Computed values

amorphous multicomponent oxide with In, Ga and Zn cations in a mole ratio of 1:4:1, Ga atom (bonded to 5 O; 3.21 Å from the defect) at an O vacancy (charge +2; the missing O was bonded to 3 In and 1 Ga; nearest metals In at 2.4 Å, In at 2.5 Å, In at 2.5 Å, Ga at 2.5 Å and Ga at 3.2 Å) by DFT (r2SCAN) (remark: not checked against measurements; a learned potential made the glass; includes a lasting rearrangement of the glass; without the cell's charged background, about 0.2 eV higher per unit of positive charge; with the core hole its sign may differ) → initial-state gallium 1s core-electron binding energy minus its mean value in the film without defects 0.17 eV, change in the atom's initial-state Ga 1s binding energy on introducing the defect -0.18 eV
amorphous In-Ga oxide (In:Ga = 2:1), Ga atom (bonded to 5 O; 3.90 Å from the defect) at an O vacancy holding one H (charge -1; as H on metal; the missing O was bonded to 2 In and 1 Ga; nearest metals Ga at 1.9 Å, In at 2.1 Å, In at 2.3 Å, In at 3.2 Å and Ga at 3.3 Å) by DFT (r2SCAN) (remark: not checked against measurements; a learned potential made the glass; metals trap two of the electrons, and in HSE06 such forms are almost never as stable as charge +1; without the cell's charged background, about 0.2 eV higher per unit of positive charge; with the core hole its sign may differ) → initial-state gallium 1s core-electron binding energy minus its mean value in the film without defects 0.01 eV, change in the atom's initial-state Ga 1s binding energy on introducing the defect 0.35 eV
amorphous In-Ga-Zn oxide (In:Ga:Zn = 1:1:2), Ga atom (bonded to 6 O; 3.65 Å from the defect) at interstitial H (charge +1; as a hydroxyl; nearest metals Zn at 2.5 Å, Zn at 2.5 Å, In at 2.7 Å, In at 2.7 Å and In at 2.7 Å) by DFT (r2SCAN) (remark: not checked against measurements; a learned potential made the glass; includes a lasting rearrangement of the glass; without the cell's charged background, about 0.2 eV higher per unit of positive charge; with the core hole its sign may differ) → initial-state gallium 1s core-electron binding energy minus its mean value in the film without defects -0.29 eV, change in the atom's initial-state Ga 1s binding energy on introducing the defect -0.06 eV
indium gallium oxide (amorphous, 1 In per 5 Ga), Ga atom (bonded to 5 O; 3.11 Å from the defect) at an O vacancy (charge +2; the missing O was bonded to 1 In and 2 Ga; nearest metals Ga at 2.4 Å, Ga at 2.6 Å, In at 2.6 Å, In at 3.0 Å and Ga at 3.1 Å) by DFT (r2SCAN) (remark: not checked against measurements; a learned potential made the glass; includes a lasting rearrangement of the glass; without the cell's charged background, about 0.2 eV higher per unit of positive charge; with the core hole its sign may differ) → initial-state gallium 1s core-electron binding energy minus its mean value in the film without defects 0.18 eV, change in the atom's initial-state Ga 1s binding energy on introducing the defect 0.27 eV
amorphous Ga-Zn oxide (Ga:Zn = 5:1), Ga atom (bonded to 5 O; 3.26 Å from the defect) at interstitial H (charge -1; as H on metal; nearest metals Ga at 1.7 Å, Ga at 1.9 Å, Ga at 2.7 Å, Ga at 3.3 Å and Ga at 3.4 Å) by DFT (r2SCAN) (remark: not checked against measurements; a learned potential made the glass; usually not the lowest form at this charge; without the cell's charged background, about 0.2 eV higher per unit of positive charge; with the core hole its sign may differ) → initial-state gallium 1s core-electron binding energy minus its mean value in the film without defects 0.26 eV, change in the atom's initial-state Ga 1s binding energy on introducing the defect -0.14 eV
amorphous Ga-Zn oxide (Ga:Zn = 2:1), Ga atom (bonded to 4 O; 3.82 Å from the defect) at an O vacancy (charge +2; the missing O was bonded to 2 Ga and 1 Zn; nearest metals Zn at 2.2 Å, Ga at 2.7 Å, Ga at 3.3 Å, Ga at 3.5 Å and Zn at 3.5 Å) by DFT (r2SCAN) (remark: not checked against measurements; a learned potential made the glass; without the cell's charged background, about 0.2 eV higher per unit of positive charge; with the core hole its sign may differ) → initial-state gallium 1s core-electron binding energy minus its mean value in the film without defects -0.33 eV, change in the atom's initial-state Ga 1s binding energy on introducing the defect 0.01 eV
amorphous In-Ga-Zn oxide (In:Ga:Zn = 2:1:3), Ga atom (bonded to 4 O; 3.29 Å from the defect) at an O vacancy (charge +2; the missing O was bonded to 1 Ga and 2 Zn; nearest metals Zn at 2.0 Å, Ga at 2.4 Å, Zn at 2.7 Å, Zn at 2.8 Å and Ga at 3.3 Å) by DFT (r2SCAN) (remark: not checked against measurements; a learned potential made the glass; includes a lasting rearrangement of the glass; without the cell's charged background, about 0.2 eV higher per unit of positive charge; with the core hole its sign may differ) → initial-state gallium 1s core-electron binding energy minus its mean value in the film without defects 0.31 eV, change in the atom's initial-state Ga 1s binding energy on introducing the defect 0.47 eV
amorphous In-Ga oxide (In:Ga = 1:2), Ga atom (bonded to 5 O; to 4 O without the defect; 3.72 Å from the defect) at an O vacancy with one H 2.3 Å away (charge -1; as H on metal; the missing O was bonded to 1 In and 3 Ga; the metals nearest to the vacant site are Ga at 1.6 Å, Ga at 1.7 Å, Ga at 2.3 Å, In at 2.7 Å and Ga at 3.3 Å) by DFT (r2SCAN) (remark: not checked against measurements; a learned potential made the glass; metals trap two of the electrons, and in HSE06 such forms are almost never as stable as charge +1; without the cell's charged background, about 0.2 eV higher per unit of positive charge; with the core hole its sign may differ) → initial-state gallium 1s core-electron binding energy minus its mean value in the film without defects -0.34 eV, change in the atom's initial-state Ga 1s binding energy on introducing the defect -0.35 eV
a-InGaZnO4 (cooling rate 3 K/ps), Ga atom (bonded to 4 O; 2.72 Å from the defect) at an O vacancy (charge +2; the missing O was bonded to 3 Ga; nearest metals Ga at 1.6 Å, Ga at 2.1 Å, Ga at 2.7 Å, Ga at 2.7 Å and In at 3.2 Å) by DFT (r2SCAN) (remark: not checked against measurements; a learned potential made the glass; includes a lasting rearrangement of the glass; without the cell's charged background, about 0.2 eV higher per unit of positive charge; with the core hole its sign may differ) → initial-state gallium 1s core-electron binding energy minus its mean value in the film without defects -0.01 eV, change in the atom's initial-state Ga 1s binding energy on introducing the defect 0.03 eV
amorphous In-Ga-Zn oxide (In:Ga:Zn = 1:2:1), Ga atom (bonded to 4 O; 3.66 Å from the defect) at an O vacancy (charge 0; the missing O was bonded to 2 Ga and 1 Zn; nearest metals Ga at 1.6 Å, Ga at 1.9 Å, Zn at 2.6 Å, Ga at 3.0 Å and Ga at 3.1 Å) by DFT (r2SCAN) (remark: not checked against measurements; a learned potential made the glass; with the core hole its sign may differ) → initial-state gallium 1s core-electron binding energy minus its mean value in the film without defects 0.06 eV, change in the atom's initial-state Ga 1s binding energy on introducing the defect -0.25 eV
amorphous multicomponent oxide with In, Ga and Zn cations in a mole ratio of 1:3:6, Ga atom (bonded to 4 O; 3.44 Å from the defect) at an O vacancy (charge 0; the missing O was bonded to 1 Ga and 3 Zn; nearest metals Ga at 1.6 Å, Zn at 1.6 Å, Zn at 2.1 Å, Zn at 2.4 Å and Ga at 3.4 Å) by DFT (r2SCAN) (remark: not checked against measurements; a learned potential made the glass; with the core hole its sign may differ) → initial-state gallium 1s core-electron binding energy minus its mean value in the film without defects -0.08 eV, change in the atom's initial-state Ga 1s binding energy on introducing the defect 0.00 eV
amorphous In-Ga-Zn oxide (In:Ga:Zn = 5:1:6), Ga atom (bonded to 4 O; 3.93 Å from the defect) at an O vacancy with one H 3.3 Å away (charge -1; as H on metal; the missing O was bonded to 2 In and 2 Zn; the metals nearest to the vacant site are In at 1.6 Å, Zn at 1.8 Å, Zn at 2.0 Å, Zn at 2.3 Å and Zn at 3.6 Å) by DFT (r2SCAN) (remark: not checked against measurements; a learned potential made the glass; it may ionize in a larger cell; metals trap two of the electrons, and in HSE06 such forms are almost never as stable as charge +1; without the cell's charged background, about 0.2 eV higher per unit of positive charge; with the core hole its sign may differ) → initial-state gallium 1s core-electron binding energy minus its mean value in the film without defects 0.40 eV, change in the atom's initial-state Ga 1s binding energy on introducing the defect 0.04 eV
amorphous multicomponent oxide with In, Ga and Zn cations in a mole ratio of 3:2:1, Ga atom (neighbours O at 1.81, 1.85 and 1.93 Å; H at 1.66 Å; nearest metal In at 3.16 Å; 1.66 Å from the defect) at an O vacancy holding one H (charge +1; as H on metal; the missing O was bonded to 2 In, 1 Ga and 1 Zn; nearest metals Ga at 1.9 Å, Zn at 2.1 Å, In at 2.3 Å, In at 2.7 Å and In at 3.2 Å) by DFT (r2SCAN) (remark: not checked against measurements; a learned potential made the glass; without the cell's charged background, about 0.2 eV higher per unit of positive charge; with the core hole its sign may differ) → initial-state gallium 1s core-electron binding energy minus its mean value in the film without defects 0.40 eV, change in the atom's initial-state Ga 1s binding energy on introducing the defect 0.39 eV
amorphous In-Ga-Zn oxide (In:Ga:Zn = 1:3:2), Ga atom (bonded to 4 O; 2.40 Å from the defect) at interstitial H (charge +1; as a hydroxyl; nearest metals Ga at 2.3 Å, Ga at 2.4 Å, Zn at 2.5 Å, Zn at 2.9 Å and Ga at 3.1 Å) by DFT (r2SCAN) (remark: not checked against measurements; a learned potential made the glass; includes a lasting rearrangement of the glass; without the cell's charged background, about 0.2 eV higher per unit of positive charge; with the core hole its sign may differ) → initial-state gallium 1s core-electron binding energy minus its mean value in the film without defects 0.08 eV, change in the atom's initial-state Ga 1s binding energy on introducing the defect 0.10 eV
gallium zinc oxide (amorphous, 1 Ga per 1 Zn), Ga atom (neighbours O at 1.82, 1.83 and 1.88 Å; H at 1.63 Å; nearest metal Ga at 3.03 Å; 1.63 Å from the defect) at an O vacancy holding one H (charge -1; as H on metal; the missing O was bonded to 1 Ga and 2 Zn; nearest metals Ga at 1.7 Å, Zn at 2.0 Å, Zn at 2.3 Å, Zn at 2.8 Å and Ga at 3.6 Å) by DFT (r2SCAN) (remark: not checked against measurements; a learned potential made the glass; it may ionize in a larger cell; metals trap two of the electrons; without the cell's charged background, about 0.2 eV higher per unit of positive charge; with the core hole its sign may differ) → initial-state gallium 1s core-electron binding energy minus its mean value in the film without defects 0.38 eV, change in the atom's initial-state Ga 1s binding energy on introducing the defect 0.63 eV